DFT results

At the r2SCAN+U level, lithium stannate in C2/m, #12 shows a net magnetic moment μ of 0.0 Bohr magnetons per atom.
At the HSE06 hybrid DFT level, ZnCaOTe in P63mc, #186 shows a net magnetic moment μ of 0.0 Bohr magnetons per atom.
At the r2SCAN meta-GGA level, intermetallic YMgZn in P-62m, #189 shows a volume per atom of 23 Å³ per atom.
At the r2SCAN+rVV10 level, intermetallic Li4CaEuPb2 in P4/mmm, #123 shows a highest magnetic moment on any atom of 6.90 μB, a μ0M of 0.00 T, an absolute value of the spin polarization at EF of 0.0 % and a magnetic energy difference ΔE = E_other − EFM (lowest-energy other order) of -4 meV per magnetic atom.